Calculated properties

formula & functional & remark & highest Γ-point phonon frequency [cm^-1] \\
\hline
langasite-type La₃Ga₅HfO₁₄ & r²SCAN & without LO-TO splitting & 754 \\